When VGaO₄ in C2/m, no. 12 is calculated with CHGNet 0.3.0+D3(BJ) (machine-learned potential), the lowest optical phonon at the zone centre (negative if imaginary) is 77.94 cm⁻¹.